Simulation summary

[HSE06-D3(BJ)//r2SCAN+rVV10] amorphous SiO2 with 4.1 OH per nm², etch step (*O)3Si(OH) + H2O(g) + H2O(g) → (*O)2Si(OH)2 + *OH + H2O(g) (H2O breaking the Si-O back bond, with a second H2O as the proton's relay), at a site where one Si atom starts bonded to O at 1.59, O at 1.61, O at 1.64, O at 1.65 Å, 1.45 nm² cell (remark: not checked against measurements; one patch of a glass that a learned potential made; one site of one small amorphous model; the surface is metastable, as it has a lower form): co-adsorption energy of both molecules before reaction (negative if bound) = -1.34 eV, reaction energy from the separated reactants to the separated products = -0.93 eV, reaction energy from the separated reactants to the separated products, at the best site found = -1.26 eV, final-state energy before desorption, relative to the separated reactants = -1.61 eV
[HSE06-D3(BJ)//r2SCAN+rVV10] Si(111):H with one H per top Si, etch step (*Si)3SiF + HF(g) + NH3(g) → (*Si)2SiF2 + *SiH + NH3(g) (HF breaking the Si-Si back bond, with NH3 as the proton's relay), 1.15 nm² cell (remark: not checked against measurements): co-adsorption energy of both molecules before reaction (negative if bound) = -0.92 eV, reaction energy from the separated reactants to the separated products = -0.42 eV, final-state energy before desorption, relative to the separated reactants = -0.66 eV, desorption energy of the gaseous reaction product = 0.24 eV
[HSE06-D3(BJ)//r2SCAN+rVV10] beta-Si3N4 (0001) surface, 6.0 NH2/nm² + 6.0 NH/nm², reaction N-HfCl3* + NH3 + NH3 → N-HfCl2(NH2)* + NH3·HCl (co-reactant's ligand exchange; following N-H* + HfCl4 → N-HfCl3* + HCl; the grafted Hf is bonded to one N and three NH2 of the surface), 1.50 nm² cell (remark: not checked against measurements): co-adsorption energy of both molecules before reaction, negative if bound = -0.96 eV, product-complex energy relative to the separated reactants (products adsorbed, not yet desorbed) = -0.42 eV